First-principles data

When the aqueous conversion of C4H3O4⁻ (singlet, protonated at carboxyl O) to C4H3O4⁻ (singlet, closed by a hydrogen bond from an acidic OH to another of its oxygens, protonated at carboxyl O) (ligand, in any protonation state: maleate) is calculated with ωB97M-V/SMD//B3LYP-D4 with 12 explicit outer waters and a learned potential's vibrations (remark: not checked against measurements; unsure by about 10 kJ/mol), the standard-state Gibbs free energy change (25 °C) is 0.0 kJ/mol.
When the aqueous conversion of [In(C8H5O4)(OH)(H2O)4]⁺ (octahedral, singlet, ligand bound by 1 carboxyl O, protonated at carboxyl O) to [In(C8H4O4)(H2O)5]⁺ (pentagonal bipyramidal, singlet, ligand bound by 2 carboxyl O) (balanced by liquid water; ligand, in any protonation state: phthalate) is calculated with PBE0-D3(BJ)/SMD//B3LYP-D4 with no outer waters (remark: not checked against measurements), the standard-state Gibbs free energy change (25 °C) is 11.4 kJ/mol.